Computed values

compound & space group & case & theory & remark & result & expt. \\
\hline
Ruddlesden-Popper Sr3Zr2O7 & - & stress-free, space group Cmc21, the ideal Ruddlesden-Popper cell's axes a ≤ b & LDA & this method missed its lab check & unit-cell edge length a 4.068 Å; cell parameter along the b axis 4.068 Å; length of lattice vector c 20.583 Å; volume per f.u. 170.29 Å³ & - \\
rutile TiO2 with 2 Al for Ti and 1 O vacancy in 16 formula units & - & lowest arrangement found, (100) film at 0% biaxial strain, space group Fmm2, the ideal rutile cell's axes & LDA & not checked against measurements; functionals give different space groups & unit-cell edge length a 4.536 Å; cell parameter along the b axis 4.536 Å; length of lattice vector c 2.912 Å; volume per f.u. 29.96 Å³; largest deviation of α, β or γ from 90° 1.1 ° & - \\
(Ca, Ta)-codoped w-GaN with Ca on 8.33% and Ta on 4.17% of cation sites & - & σ = 0, single SQS configuration, Ga$_{42}$Ca$_{4}$Ta$_{2}$N$_{48}$ & r2SCAN+rVV10 & not checked against measurements & unit-cell edge length a 3.240 Å; unit-cell dimension along the c axis 5.221 Å & - \\
B-doped layered hexagonal Al$_{0.67}$Sc$_{0.33}$N (8.33% of cation sites, layers held flat) & - & σ = 0, single SQS configuration, Al$_{28}$Sc$_{16}$B$_{4}$N$_{48}$ & r²SCAN & not checked against measurements & unit-cell edge length a 3.363 Å; unit-cell dimension along the c axis 4.434 Å & - \\
B1-phase Al$_{0.75}$Sc$_{0.25}$N with Zn occupying 8.33% and Si occupying 8.33% of cation sites & - & σ = 0, single SQS configuration, Al$_{28}$Sc$_{12}$Si$_{4}$Zn$_{4}$N$_{48}$ & GGA-PBEsol & not checked against measurements & unit-cell edge length a 4.180 Å & - \\
B1-phase AlN with Zn occupying 8.33% and Ti occupying 8.33% of cation sites & - & σ = 0, single SQS configuration, Al$_{40}$Zn$_{4}$Ti$_{4}$N$_{48}$ & r²SCAN & not checked against measurements & unit-cell edge length a 4.085 Å & - \\
VRh3 & Pm-3m & - & RPBE & - & lattice parameter along the a axis 3.8253 Å & a = 3.795 Å (L1_2) \\
perovskite SrTiO$_{3}$ with 1 Sr replaced by La and 1 Ti by Al in a supercell of 4 formula units & - & configuration: lowest energy found, film orientation: (110), biaxial strain: 0%, space group: P1, axes: pseudocubic with a ≤ b & LDA & not checked against measurements; for one orientation of the dopants & unit-cell edge length a 3.819 Å; cell parameter along the b axis 3.825 Å; length of lattice vector c 3.825 Å; volume per f.u. 55.87 Å³; average cation–anion–cation bond angle between linked octahedra 169.6 °; largest deviation of α, β or γ from 90° 0.1 ° & - \\